Calculated properties

SnAl₂PbO₆ (P4/mmm) by r²SCAN -> density of states N(E) averaged over approximately EF ± 0.2 eV 0.185 states/eV per atom